Formula, Space group, Case, Method, Remark, Result
HfTi2Zn2Al2, C2/m, +2.25% biaxial strain in the (001) plane, WC, -, "near-Fermi-level density of states (DOS, window half-width ≈ 0.4 eV) 0.776 states/eV per atom"
orthorhombic copper(I) dicyanamide, Cmcm, strained +1.2% in shear between [001] and [100], r²SCAN+D3(BJ), -, ⟨d_NN⟩ 1.293 Å; shortest Cu nearest-neighbour distance 1.797 Å; longest Cu–neighbour distance in the first coordination sphere 1.797 Å
monoclinic Sn₈PdCoLa₄, Cm, -, vdW-DF-cx, doubtful: it includes the strain energy of another functional's geometry, E_form -0.7 eV/atom
orthorhombic Ni₅Co₄Cu₃, Pmm2, under 10 GPa, EAM (force field), -, volume 11 Å³/atom